Simulation summary

Within DFT-r2SCAN, La5Ga2Sn2 in Cmce is found to have a minimum Ga–Ga interatomic distance of 2.65 Å, a shortest La–Sn distance of 3.27 Å and a shortest La–Ga distance of 3.32 Å.